DFT results

Crystal, Space group, Method, Energy offset between the first and second valence bands [eV]
NiPd3S4, P42/m, r2SCAN, 0.00
Cs2K3TlBr6, C2/m, r2SCAN+rVV10, 0.50